HI adsorbed on N/Ti-terminated TiN(100) was studied in rev-vdW-DF2, where its shortest adsorbate-to-substrate I–Ti bond distance equals 3.23 angstrom and its d(I–H) in the adsorbate equals 1.65 angstrom.
cyclo[CH(SiI3)CHCHCHCH] adsorbed on Si-terminated TiSi(210) (axes b < c < a) was studied in rev-vdW-DF2, where its shortest adsorbate-to-substrate I–Ti bond distance equals 2.83 angstrom, its shortest bond from adsorbate Si to surface Si equals 2.45 angstrom, its shortest adsorbate-to-substrate I–Si bond distance equals 3.10 angstrom, its longest iodine-silicon bond length in the adsorbate equals 2.82 angstrom, its d(Si–C) in the adsorbate equals 1.99 angstrom and its longest C-C bond length in the adsorbate equals 1.49 angstrom.
Within r2SCAN+rVV10, adsorption system of TiI₄ on hydroxylated TiO₂(001) (anatase), 4.7 terminal OH nm^-2 (not dissociated, surface concentration 0.78E14 cm-2) (remark: the real surface's reconstruction is left out) is found to have a shortest I(adsorbate)-Ti(surface) bond length of 3.08 angstrom, a shortest Ti(adsorbate)-O(surface) bond length of 1.96 angstrom, a shortest H···I hydrogen-bond distance (surface O-H donor) of 2.56 angstrom and a largest change in d(I–Ti) from the free to the adsorbed molecule of 0.265 angstrom.
Within rev-vdW-DF2, CH₃I on the Si-terminated C49-TiSi₂(021) surface (a < c < b) is found to have a shortest adsorbate-to-substrate I–Ti bond distance of 2.93 angstrom, a shortest adsorbate-to-substrate I–Si bond distance of 3.03 angstrom, a d(C–H) in the adsorbate of 1.09 angstrom and a d(C–I) in the adsorbate of 2.22 angstrom.
cyclo[CH(SiI2)CHCHCHCH] adsorbed on Si/Ti-terminated Ti5Si3(0001) was studied in rev-vdW-DF2 (remark: the surface itself rearranges; the program warned about an electronic state), where its shortest adsorbate-to-substrate I–Ti bond distance equals 3.00 angstrom, its shortest adsorbate-to-substrate Si–Ti bond distance equals 2.53 angstrom, its shortest adsorbate-to-substrate C–Ti bond distance equals 2.33 angstrom, its d(I–Si) in the adsorbate equals 2.61 angstrom, its d(Si–C) in the adsorbate equals 2.12 angstrom and its longest C-C bond length in the adsorbate equals 1.47 angstrom.